| compound | case | theory | remark | result |
|---|---|---|---|---|
| hydroxylated monoclinic HfO2(001) with 7.6 bridging OH/nm² | reaction O-Hf(NMe2)3* + H2O → O-Hf(NMe2)2(OH)* + HNMe2 (co-reactant's ligand exchange; following O-H* + Hf(NMe2)4 → O-Hf(NMe2)3* + HNMe2; the grafted Hf is bonded to two O and one OH of the surface), 1.06 nm² surface cell | r2SCAN+rVV10 | this method missed its lab check on barriers; the path ends above the lowest product, and the step's own rise may be far lower | overall barrier (largest rise from any state to a later one, desorption included) 1.04 eV |
| α-cristobalite SiO2(101) with a surface Cl concentration of 4.9 × 10¹⁴ atoms/cm² | etch step (*O)3SiCl + HCl(g) + H2O(g) → (*O)2SiCl2 + *OH + H2O(g) (HCl breaking the Si-O back bond, with H2O as the proton's relay), 1.63 nm² surface cell | HSE06-D3(BJ)//r2SCAN+rVV10 with a CCSD(T) cluster correction | r2SCAN+rVV10 missed its lab check on barriers; a better way to the gas may need less | overall barrier (largest rise from any state to a later one, desorption included) 1.94 eV |
| amorphous-phase GaF3 | ligand transfer F* + TiCl4 → Cl* + TiFCl3, which hands Cl to a top Ga atom (originally bonded to 5 F), 1.39 nm² surface cell | RPBE//r2SCAN+rVV10 | r2SCAN+rVV10 missed its lab check on barriers; a higher saddle may lie on the way; a ligand has nearly transferred in the adsorbed state; a lower path may exist; a more strongly bound state lies off this path; one site of one small amorphous model; the barrier may be largely the molecule's release from another site; the saddle may be that of another motion | overall barrier (largest rise from any state to a later one, desorption included) 0.23 eV |
| hydroxylated wz-ZnO(0001) with 5.6 bridging OH per nm² | reaction O-H* + In(acac)3 → O-In(acac)2* + Hacac (first ligand exchange), 1.08 nm² surface cell | RPBE//r2SCAN+rVV10 | r2SCAN+rVV10 missed its lab check on barriers; a higher saddle may lie on the way; the polar slab has an unscreened field | overall barrier (largest rise from any state to a later one, desorption included) 1.70 eV |
| outward hopping of atomic C at the Ti(0001) facet | 1.9 C atoms/nm², from the most stable subsurface site within 2.15 Å of the surface to the most stable surface site | r2SCAN+rVV10 on rescaled rev-vdW-DF2 geometries | the same calculation in rev-vdW-DF2 missed its lab check; magnetic, but relaxed without spin | overall barrier (without zero-point energy) 0.92 eV |
| F out-diffusion at Si-terminated ZrSi2(021) | axes c < a < b, 1.6 F atoms/nm², from its most stable site 2.58 to 5.16 Å deep to that up to 2.58 Å deep | BEEF-vdW on rescaled rev-vdW-DF2 geometries | not checked against measurements; the saddle leads to a state with a displaced host atom | overall barrier (without zero-point energy) 0.34 eV |
| (0001) surface of β-Si3N4 covered with NH2 (6.0 nm⁻²) and NH (6.0 nm⁻²) | reaction N-H* + [Cu(iPr-amd)]2 → N-Cu2(iPr-amd)* + HiPr-amd (first ligand exchange; iPr-amd = N,N'-diisopropylacetamidinato), 1.50 nm² supercell | r2SCAN+rVV10 | this method missed its lab check on barriers | overall barrier (largest rise from any state to a later one, desorption included) 1.79 eV |
| fluorine ingress at the (110) face of copper | areal density 1.8 F nm⁻², inward hop from the lowest-energy on-surface site to the lowest-energy site between 2.15 and 4.3 Å deep | rev-vdW-DF2 | not checked against measurements; has an imaginary mode, so a lower structure may lie near; a whole plane shifted sideways, so it may depend on the slab's size; the saddle leads to a state with a displaced host atom | overall barrier (without zero-point energy) 3.22 eV; zero-point correction to the barrier -0.02 eV; rate prefactor (300 °C) 2.6e+12 s⁻¹ |
| inward diffusion of N at the Si-terminated MnP-type RhSi(011) surface | b < a < c setting, least strongly bound atom of a 5.1 nm⁻² N adlayer (4/cell), the rest staying adsorbed, lowest-energy surface site → lowest-energy site ≤ 2.15 Å deep | r2SCAN+rVV10 on rescaled rev-vdW-DF2 geometries | not checked against measurements; metastable, as a structure with another adatom moved lies lower; the saddle leads to a state with another adatom moved | overall barrier (without zero-point energy) 1.73 eV |
| upward diffusion of subsurface oxygen at the Al/Rh-terminated (110) facet of RhAl | 1.3 O atoms/nm², from the lowest-energy site at a depth of 2.15–4.3 Å to the lowest-energy site within 2.15 Å below the surface | BEEF-vdW on rescaled rev-vdW-DF2 geometries | not checked against measurements | overall barrier (without zero-point energy) 0.15 eV |
| outward hopping of atomic H at the Ru(10-10) facet | least strongly bound atom of the H adlayer (14.4 nm⁻², 10 per cell), from its lowest-energy site within 2.15 Å below the surface to its lowest-energy adsorption site, other adatoms remaining on the surface | RPBE on rescaled rev-vdW-DF2 geometries | not checked against measurements; the saddle leads to a state with another adatom moved | overall barrier (without zero-point energy) 0.37 eV |
| Ge(100)-(2×1), with one H on each dimer atom | reaction Ge-H* + Hf(NEtMe)4 → Ge-NEtMe* + HfH(NEtMe)3 (ligand's swap with surface hydrogen), 1.28 nm² cell | rev-vdW-DF2//r2SCAN+rVV10 | not checked against measurements | overall barrier (largest rise from any state to a later one, desorption included) 1.52 eV |
| Si0.5Ge0.5(100)-(2×1), with one H on each dimer atom | reaction Si-H* + Sn(NMe2)4 → Si-Sn(NMe2)3* + HNMe2 (ligand exchange on a hydrogen-ended surface), 1.22 nm² cell | r2SCAN+rVV10 | not checked against measurements; includes a rearrangement after desorption; one random arrangement of the alloy; the saddle may be that of another motion | overall barrier (largest rise from any state to a later one, desorption included) 0.49 eV |
| β-ZrF4 (-111) surface | ligand transfer F* + SOCl2 → Cl* + SOFCl, which hands Cl to a top Zr atom (originally bonded to 6 F), 1.80 nm² surface cell | ωB97M-V//r2SCAN+rVV10 | r2SCAN+rVV10 missed its lab check on barriers; includes a rearrangement after desorption; the barrier may be largely the molecule's release from another site | overall barrier (largest rise from any state to a later one, desorption included) 1.55 eV |
| InF3(01-12) | ligand transfer F* + Ga(CH3)3 → CH3* + GaF(CH3)2, which hands CH3 to a top In atom (originally bonded to 6 F), 1.17 nm² cell | HSE06-D3(BJ)//r2SCAN+rVV10 | r2SCAN+rVV10 missed its lab check on barriers; a higher saddle may lie on the way; a ligand has nearly transferred in the adsorbed state; a more strongly bound state lies off this path; the barrier may be largely the molecule's release from another site; the saddle may be that of another motion | overall barrier (largest rise from any state to a later one, desorption included) 1.51 eV |
| hydroxylated monoclinic ZrO2(001), with 7.5 bridging OH per nm² | reaction O-H* + Ta(NtBu)(NEt2)3 → O-Ta(NtBu)(NEt2)2* + HNEt2 (first ligand exchange), 1.07 nm² cell | ωB97M-V//r2SCAN+rVV10 | r2SCAN+rVV10 missed its lab check on barriers; a lower path may exist; the path ends above the lowest product, and the step's own rise may be far lower | overall barrier (largest rise from any state to a later one, desorption included) 1.09 eV |
| α-Al2O3(0001) bearing 15.3 bridging OH per nm² (hydroxylated) | reaction O-H* + WCl6 → O-WCl5* + HCl (first ligand exchange), 1.37 nm² supercell | RPBE//r2SCAN+rVV10 | r2SCAN+rVV10 missed its lab check on barriers; a higher saddle may lie on the way; other bonds change too; the saddle covers only a later part of the step | overall barrier (largest rise from any state to a later one, desorption included) 0.88 eV |
| outward migration of H at the δ-Ni2Si(100) surface with Ni termination | in the b < a < c setting, the most weakly bound of 5 H adatoms per cell (9.6 nm⁻²), from its most stable site up to 2.15 Å beneath the surface to its most stable site on the surface, the others remaining adsorbed | BEEF-vdW on rescaled rev-vdW-DF2 geometries | not checked against measurements | overall barrier (without zero-point energy) 0.32 eV |
| α-AlF3(01-12) at its fivefold site | ligand transfer F* + BCl3 → Cl* + BFCl2, which hands Cl to a top Al atom (originally bonded to 5 F; already with 1 Cl in place of as many F), 1.92 nm² cell | r2SCAN+rVV10 | this method missed its lab check on barriers; a higher saddle may lie on the way; a more strongly bound state lies off this path; no saddle was found; other bonds change too; the ligand ends on another atom | overall barrier (largest rise from any state to a later one, desorption included) 0.59 eV |
| LaF3 (0001) | ligand transfer F* + SiHCl3 → Cl* + SiHFCl2, which hands Cl to a top La atom (originally bonded to 9 F), 1.33 nm² surface cell | HSE06-D3(BJ)//r2SCAN+rVV10 | r2SCAN+rVV10 missed its lab check on barriers; a higher saddle may lie on the way; a more strongly bound state lies off this path; other bonds change too | overall barrier (largest rise from any state to a later one, desorption included) 0.55 eV |
| SnF4 (001) | ligand transfer F* + Hhfac → hfac* + HF, which hands hfac to a top Sn atom (originally bonded to 6 F), 1.65 nm² surface cell | ωB97M-V//r2SCAN+rVV10 | r2SCAN+rVV10 missed its lab check on barriers; a higher saddle may lie on the way; a more strongly bound state lies off this path | overall barrier (largest rise from any state to a later one, desorption included) 0.60 eV |
| outward diffusion of S at the Si-terminated PtSi(011) surface | axes b < a < c, 1.3 S atoms/nm², from its most stable site up to 2.37 Å deep to that on the surface | BEEF-vdW on rescaled rev-vdW-DF2 geometries | not checked against measurements; a host atom moved far off its site; metastable, as a structure with a displaced host atom lies lower; the saddle leads to a state with a displaced host atom | overall barrier (without zero-point energy) 0.06 eV |
| outward diffusion of B at the Al-terminated γ-TiAl(110) surface | indices of the four-atom cell, 1.5 B atoms/nm², from its most stable site up to 2.15 Å deep to that on the surface | r2SCAN+rVV10 on rescaled rev-vdW-DF2 geometries | not checked against measurements; the slab may have a lower magnetic state | overall barrier (without zero-point energy) 1.89 eV |
| F diffusion into the Al-terminated Al3Ti(110) surface | 1.4 F/nm², most stable site at depth ≤ 2.15 Å → most stable site at 2.15–5 Å depth | rev-vdW-DF2 | not checked against measurements | overall barrier (without zero-point energy) 0.30 eV; zero-point correction to the barrier -0.01 eV; rate prefactor (300 °C) 3.1e+12 s⁻¹ |
| hydroxylated beta-Ga2O3 (010) surface with 5.8 terminal and 5.8 bridging OH groups per square nanometre | reaction O-In(NMe2)2* + H2O → O-In(NMe2)(OH)* + HNMe2 (co-reactant's ligand exchange; following O-H* + In(NMe2)3 → O-In(NMe2)2* + HNMe2; the grafted In is bonded to one O and two OH of the surface), 1.37 nm² surface cell | RPBE//r2SCAN+rVV10 | r2SCAN+rVV10 missed its lab check on barriers; a barrierless path may exist; a higher saddle may lie on the way; other bonds change too; the path ends above the lowest product, and the step's own rise may be far lower; the saddle covers only a later part of the step | overall barrier (largest rise from any state to a later one, desorption included) 0.05 eV |
| diffusion of Cl toward the bulk at the Al/Sc-terminated Al3Sc(111) surface | areal density 1.1 Cl nm⁻², inward hop from the lowest-energy on-surface site to the lowest-energy site between 2.15 and 4.3 Å deep | rev-vdW-DF2 | not checked against measurements; the saddle leads to a state with a displaced host atom | overall barrier (without zero-point energy) 5.01 eV; zero-point correction to the barrier 0.01 eV |
| 2×1-reconstructed Si(100) surface with each dimer atom capped by a single hydrogen atom | reaction Si-H* + Ta(NtBu)(NEt2)3 → Si-Ta(NtBu)(NEt2)2* + HNEt2 (ligand exchange on a hydrogen-ended surface), 1.18 nm² supercell | r2SCAN+rVV10 | not checked against measurements | overall barrier (largest rise from any state to a later one, desorption included) 0.92 eV |
| inward migration of H at the (0001) surface of ferromagnetic Co | H coverage 10.5 nm⁻² (5 per cell), least strongly bound atom, lowest-energy adsorption site → lowest-energy subsurface site (depth ≤ 2.15 Å), others stay on the surface | rev-vdW-DF2 | not checked against measurements | overall barrier (without zero-point energy) 0.83 eV; zero-point correction to the barrier 0.02 eV; rate prefactor (300 °C) 9.5e+12 s⁻¹ |
| outward hopping of S atoms at the stepped (211) facet of Rh | 1.4 S atoms/nm², from the most stable subsurface site within 2.15 Å of the surface to the most stable surface site | r2SCAN+rVV10 on rescaled rev-vdW-DF2 geometries | not checked against measurements; the slab may have a lower magnetic state; a host atom moved far off its site; the saddle leads to a state with a displaced host atom | overall barrier (without zero-point energy) 0.21 eV |
| diffusion of Cl toward the bulk at the Al/Ni-terminated NiAl(110) surface | areal density 1.4 Cl nm⁻², inward hop from the lowest-energy on-surface site to the lowest-energy site between 2.15 and 4.3 Å deep | RPBE on rescaled rev-vdW-DF2 geometries | not checked against measurements; the saddle leads to a state with a displaced host atom | overall barrier (without zero-point energy) 6.71 eV |
| outward hopping of atomic B at the Mo(111) facet | 1.9 B atoms/nm², from the most stable subsurface site within 2.15 Å of the surface to the most stable surface site | BEEF-vdW on rescaled rev-vdW-DF2 geometries | not checked against measurements; a host atom moved far off its site; a whole plane shifted sideways, so it may depend on the slab's size | overall barrier (without zero-point energy) 1.43 eV |
| inward migration of B at the (111) surface of ferromagnetic Ni | from the most stable adsorbed state of B to its most stable absorbed state at depth ≤ 2.15 Å, at 2.1 atoms/nm² | rev-vdW-DF2 | not checked against measurements | overall barrier (without zero-point energy) 0.93 eV; zero-point correction to the barrier -0.02 eV; rate prefactor (300 °C) 8.5e+12 s⁻¹ |